With DFT-r2SCAN, we obtain for AlAs2Ga5P4 (Cm, no. 8) (remark: doubtful: it includes the strain energy of another functional's geometry) a ΔHf of -0.52 eV/atom.

With PBE+D3(BJ), we obtain for InGa3SeS3 (P3m1) a ΔHf of -0.63 eV/atom.

With DFT-r2SCAN, we obtain for C5Sn (P3m1, no. 156) a ΔHf of 1.18 eV/atom.

Calculations on B12PbSn (P4/mmm, no. 123) with PET-MAD-S 1.6 (machine-learned potential) yield a ΔHf of 0.14 eV/atom.

Calculations on GeTe (F-43m, no. 216) with rev-vdW-DF2 yield a ΔHf of 0.21 eV/atom. Experimentally, GeTe (R3m) has a formation enthalpy of -32.64 kJ/mol (298 K).

With MACE-MPA-0 (machine-learned potential), we obtain for Cs2La2Sb2O (Imm2) a ΔHf of -1.11 eV/atom.

With LAK, we obtain for Br3Cs2Ge2I3 (Cm, no. 8) (remark: doubtful: it includes the strain energy of another functional's geometry) a ΔHf of -1.19 eV/atom.

With DFT-PBEsol, we obtain for cubic AlLaO3 (Pm-3m, no. 221) a ΔHf of -3.45 eV/atom. Experimentally, AlLaO3 (perovskite, R-3c) has a formation enthalpy of -1801.6 kJ/mol, or -3.7345 eV/atom (298 K).